Calculated properties

| Compound | Space group | Case | Theory | Remark | Result |
|---|---|---|---|---|---|
| Na₃HCl₂ | #164 | - | DFT-r2SCAN | - | density 1.977 g/cm³; mean distance to the nearest neighbour 2.675 Å; lattice constant a 3.821 Å; lattice constant c 9.360 Å; mean distance from the Na site to its 6 nearest neighbours 2.705 Å |
| ordered CaAs₀.₂₅P₂.₇₅ | #1 | +1% isotropic strain within the (100) plane | DFT-PBEsol | - | volume 21 Å³ per atom |
| Pb₂MgSe₂Te | #71 | - | GW (G0W0@r²SCAN) | - | theoretical smallest direct gap 1.850 eV |
| Ba₂NF | #166 | +0.8% isotropic strain within the (0001) plane | optB88-vdW | - | volume 23 Å³ per atom |
| Mn₂CoZn | #99 | - | PET-OMat-S (machine-learned potential) | without LO-TO splitting | highest zone-center phonon 250 cm⁻¹ |
| LaNi3Si | P4mm | - | MACE-MPA-0 (machine-learned potential) | - | shear modulus (Hill average) 28.95 GPa; Young's modulus (Hill average) 79.31 GPa; elastic constant C11 153.9 GPa; elastic constant C12 46.82 GPa; elastic constant C13 93.32 GPa; elastic constant C33 156.9 GPa |
| MgAg₂Al₂ | #12 | under 1.5 GPa | DFT-r2SCAN | without LO-TO splitting | highest zone-center phonon 350 cm⁻¹ |
| Hg₃BeSe₂Te₂ | #160 | - | DFT-HSE06 | - | formation energy -0.3 eV per atom |